Calculated properties

r²SCAN with semicore states predicts that a Zn atom (bonded to 5 O at 1.94 to 2.13 Å) in amorphous 1:2:1 indium-gallium-zinc oxide (defect-free, quenched sample 2) (remark: such values missed their lab check; a learned potential made the glass) has a C_Q(⁶⁷Zn) of 23.3 MHz.
r²SCAN+rVV10//rev-vdW-DF2 predicts that the conversion of MoONCl₃* and H* to MoONCl₂* and HCl* on the mixed Mo–N termination of β-Mo₂N(001) (remark: the same calculation in rev-vdW-DF2 missed its lab check; the saddle is mainly another motion than the bond's breaking) has an E_act vs. separately adsorbed reactants of 2.30 eV.
r²SCAN+rVV10 gives a Cl atom (bonded to Al of the surface) of the adsorbed product of the step MoCl5 → MoCl4* + Cl* on bare α-Al2O3(0001) (coverage 0.73 per nm²) (remark: the product may have lower forms) a chlorine–aluminum bond distance to the surface of 2.12 Å and a vertical distance above the highest heavy atom of the adsorbate-free surface of 2.8 Å.
r²SCAN on r²SCAN+rVV10 geometries predicts that a C atom (bonded to 3 H and Si; one of 3 alike) of intact adsorbed SiMe3(OEt) on bare, unpassivated (100) TiN (coverage 0.86 per nm²) has a Bader atomic charge q(C) in the electronic ground state of -0.71 e and a range of initial-state C 1s core-level shifts among like atoms (max − min) of 0.09 eV.
PBE0-D3(BJ)/SMD//B3LYP-D4 predicts that the aqueous YCl₂(H₂O)-OY(OH)₂(H₂O) + HF + H₃O⁺ reaction (Y–O cleavage, Y₂O₃ cluster model) (3 further explicit waters, etchant at 1 mol/L, its parts already together, a path on which the metal first binds the new group) (remark: this method missed its lab check; the change with temperature is unreliable; the metal has fewer neighbors than in many solids, so may react far more easily than its film; the metal may hold too few waters; ωB97M-V's barriers on metals are below measured ones; forms with a further bridge, which can be much lower, were left out) has a log₁₀(k_TST/s⁻¹) per bond (80 °C, [preassociated etchant] = 1 M) of 5.4.
DD-RSH-CAM gives a substitutional nitrogen impurity at the antimony site (NSb) in zinc-blende aluminum antimonide a shortest N–Al separation, defect charge 0 of 2.05 Å, a nitrogen displacement from the lattice site in the 0 charge state of 0.00 Å, a shortest N–Al separation, defect charge -1 of 2.03 Å, a nitrogen displacement from the lattice site in the -1 charge state of 0.02 Å, a shortest N–Al separation, defect charge -2 of 1.99 Å and a nitrogen displacement from the lattice site in the -2 charge state of 0.06 Å.
TASK on r²SCAN+rVV10 geometries predicts that tantalum-doped 2H-MoSe₂ (P63/mmc) at a doping level of 6.7×10²⁰ atoms/cm³ (4.17% Mo-site substitution) (bulk layered crystal, periodic array of neutral dopants, at the undoped r2SCAN+rVV10 lattice, no spin-orbit coupling) (remark: not checked against measurements) has a shift of the valence band maximum on doping, referenced to the host atomic cores of 0.071 eV, a Bloch spectral weight of the VB edge of 95 %, a Ta contribution to the valence band maximum of 2.8 %, a CBM energy of the doped crystal relative to the pristine CBM, after alignment at the host cores of 0.031 eV, a spectral weight PKm(k) of the conduction band edge state of 96 % and a CBM weight on Ta of 0.3 %.
transition-state theory on r²SCAN+rVV10 gives the reaction HfCl4 → HfCl3* + Cl* on bare Cu(110) slab (1.08 nm² cell, gas at 10 Pa) (remark: this method missed its lab check on sticking probabilities; the saddle may be that of another motion) an Ea(from adsorbed state, 250 °C) in the Arrhenius rate law of 0.64 eV, a log10(A / s⁻¹) for the reaction from the adsorbed state at 250 °C of 13.2, a log10 of the rate constant from the adsorbed state in s⁻¹ at 250 °C of 7.0, a log kb (base 10, backward reaction, s⁻¹) at 250 °C of 10.9 and a log10 of the site-normalised forward rate (s⁻¹) at 250 °C, reverse step neglected of 4.1.
ωB97X-D3(BJ) gives the gas-phase oxidative addition Ir(Me-amd)(CO)2 + NH3 → IrH(Me-amd)(NH2)(CO)2 (Me-amd: N,N'-dimethylacetamidinate) an entropy of activation at 298 K with respect to the free reactants (singlet channel, 1 bar standard state) of -153.8 J/(mol K) and a zero-point vibrational energy contribution to the enthalpy of activation from separated reactants along the singlet path of -5.1 kJ mol⁻¹.
DFT-r2SCAN gives Mg-substituted m-phase Hf₀.₅Zr₀.₅O₂ (P21/c) with a Mg cation fraction of 3.12% and a compensating O-vacancy fraction of 1.56% (clamped to the polar phase's (001) plane at +2% biaxial strain, in its own lowest orientation, one quasi-random Zr16Hf15MgO63 cell) (remark: not checked against measurements) a shortest edge length of the pseudo-cubic unit cell of 5.148 Å, an intermediate pseudocubic lattice constant of 5.150 Å and a longest pseudocubic lattice parameter of 5.363 Å.
DLPNO-CCSD(T)/CBS//B3LYP-D4 plus ωB97M-V/SMD solvation gives the aqueous reaction HOOCCOOH + Sn(OH)3(OGa(OH)2(H2O)) → Ga(OH)2(OC(O)(C(O)(OH)))(H2O) + Sn(OH)4 (undissociated molecules at 1 mol/L in pure water, no explicit solvent) (remark: checked against only a few measurements) a Gibbs free energy of reaction at 25 °C of -21.9 kJ mol⁻¹.
ωB97M-V//ωB97X-D3(BJ) predicts that gaseous LaCp (name: (cyclopentadienyl)lanthanum) (remark: a ground state's spin is unsure; spin-contaminated) has a ground-state spin multiplicity (2S + 1) of 1.